Ru2Sr3O7 (I4/mmm)
functional: GGA-PBEsol
density of states within about 0.4 eV of the Fermi level: 0.473 states/eV per atom
spin polarisation near the Fermi level: -14.53 %
largest spin moment on one atom: 1.163 μB

TiNbTaHfO8 (Cmm2)
functional: GGA-PBE
density of states within about 0.4 eV of the Fermi level: 0.424 states/eV per atom
spin polarisation near the Fermi level: 60.86 %
largest spin moment on one atom: 0.742 μB